Formula & Functional & Remark & Result \\
\hline
single Mo_Al defect 2.9 Å beneath the Al-terminated NiAl(100) surface & RPBE on rescaled rev-vdW-DF2 geometries & the same calculation in rev-vdW-DF2 missed its lab check on pure metals; the clean slab may be magnetic & Mo-for-Al substitution energy vs. solid molybdenum and aluminum 2.10 eV \\
substitutional Rh at a site 3.7 Å below the Cu(110) surface & RPBE on rescaled rev-vdW-DF2 geometries & the same calculation in rev-vdW-DF2 missed its lab check on pure metals & Rh-for-Cu substitution energy vs. solid rhodium and copper -0.09 eV \\